When a manganese atom occupying a niobium lattice site (MnNb) in Nb3Te4 in P63/m (1 out of 18) is calculated with HSE12, the net spin moment of the cell is 4.794 μB and the largest spin moment on one atom is 4.475 μB.
We ran optB88-vdW on a lanthanum atom occupying a barium lattice site (LaBa) in BaGa3Al4 in P4/mmm (1 out of 4) and found that its density of states within about 0.4 eV of the Fermi level is 0.294 states/eV per atom.
When CaMgSb2 in Pmmn is calculated with HSE06 (remark: doubtful: the gap is so narrow that the bands may be crossed or inverted), the computed smallest direct gap is 0.756 eV.
We ran r2SCAN on neutral copper in an interstitial position (Cu(i)) in Cs2TaOCl5 in I4mm (simulation box of 36 atoms) and found that its largest shift of a host atom is 0.384 Å.
We ran PBEsol on a neutral cobalt antisite on the platinum site (CoPt) in TiCo2Pt in P4/mmm (simulation box of 32 atoms) and found that its density of states within about 0.4 eV of the Fermi level is 1.036 states/eV per atom, its spin polarisation near the Fermi level is -37.92 %, its net spin moment of the cell is 12.56 μB and its largest spin moment on one atom is 1.038 μB.
We ran MACE-MPA-0 (machine-learned potential) on a neutral Ni interstitial in Ca2CoNi3As4 in P-4m2 (30-atom cell, from the pure elements) and found that its defect formation energy is 1.3 eV.
When CsZnCdBO3Cl2 in R3 is calculated with SevenNet-l3i5 (machine-learned potential), the volume is 26 Å³/atom.
When a neutral silicon vacancy defect (VSi) (site 4 of 5) in SnSi5CGe5 in Cm (simulation box of 36 atoms) is calculated with LDA, the density of states within about 0.4 eV of the Fermi level is 0.204 states/eV per atom.
We ran BLYP on Sc4CSe2S in I-4m2 and found that its density of states within about 0.4 eV of the Fermi level is 0.418 states/eV per atom.
When a neutral chlorine antisite on the nitrogen site (ClN) in MnN2Cl2 in C2/m (simulation box of 35 atoms) is calculated with r2SCAN (remark: not the ground state), the net spin moment of the cell is 37 μB and the largest spin moment on one atom is 4.574 μB.
We ran r2SCAN on the (010) surface of Nb5GaSn2 in C2/c (10.6 Å thick) and found that its surface energy is 2.0 J/m2.
When an indium atom occupying a cadmium lattice site (InCd) (site 1 of 3) in Cd6S5Se in P-4m2 (1 out of 12) is calculated with LDA, the computed widest gap near the Fermi level is 0.557 eV and the computed gap between filled and empty levels is 0.000 eV.